DFT results

Q: What does r2SCAN+SOC give for the (100) surface of Nb6Mo intermetallic [C2/m] (15.3 Å thick)?
A: The density of states within about 0.2 eV of the Fermi level is 1.109 states/eV per atom.

Q: What does DFT-HSE06 give for the (100) CaAgAsO4 surface [I-4] (5.6 Å thick)?
A: The electron affinity is 3.09 eV.

Task: estimate the DFT-HSE06 result for the (100) surface of Rh5Ge2Si [Pbam] (13.4 Å film).
Answer: density of states within about 0.2 eV of the Fermi level 0.432 states/eV per atom

Q: What does MS-B86bl give for Au replacing Ni (AuNi) (6-fold site) in LaNiIn intermetallic [P31m] (substitution level 1/9)?
A: The density of states within about 0.4 eV of the Fermi level is 0.688 states/eV per atom.

Task: estimate the DFT-r2SCAN result for the (100) surface of Tl2PtCl5Br [I4mm] (10.4 Å film).
Answer: surface energy 0.12 J/m²

Q: What does HISS+SOC give for the (100) surface of SrMgHfPt2 [I-4m2] (8.7 Å film) (remark: doubtful: it includes the strain energy of another functional's geometry)?
A: The surface energy is 1.21 J/m².

Q: What does mBEEF give for the (110) surface of AgAl3 intermetallic [P4/nmm] (4.1 Å thick)?
A: The work function is 4.60 eV.

Q: What does DFT-PBEsol give for a neutral C vacancy (VC) (site 1 of 3) in Sn2Si4C5Ge [P2] (supercell size: 24 atoms, reference: pure elements)?
A: The formation energy is -1.21 eV.

Task: estimate the DFT-r2SCAN result for AuCuIn intermetallic [I4mm].
Answer: density of states within about 0.4 eV of the Fermi level 0.299 states/eV per atom

Q: What does DFT-r2SCAN give for the (100) surface of MnAuZn2 intermetallic [I-4m2] (8.0 Å thick)?
A: The density of states within about 0.2 eV of the Fermi level is 0.408 states/eV per atom, the spin polarisation near the Fermi level is -21.69 % and the largest spin moment on one atom is 4.364 μB.

Task: estimate the DFT-HSE06 result for In3AsS3 [P1].
Answer: computed widest gap near the Fermi level 1.177 eV and computed gap between filled and empty levels 1.177 eV

Q: What does DFT-PBEsol give for the (110) surface of Sc2NiAg intermetallic [P4/mmm] (6.7 Å thick)?
A: The work function is 3.47 eV.